DFT results

At the DFT (r2SCAN) level, monoclinic Cd₂Zn₈Te₃S₃Se₄ (Pm) (remark: doubtful: it includes the strain energy of another functional's geometry) shows a mixing energy relative to CdZn₄S₃Se₂ and CdZn₄Te₃Se₂ in the Cm structure of 9.525 meV/atom.